First-principles data

At the PBEsol level, Nb2 Ta3 Ti4 [#164] (in the unit cell of Nb2Ti4Mo3) shows a calculated VBM–CBM gap of 0.00 eV.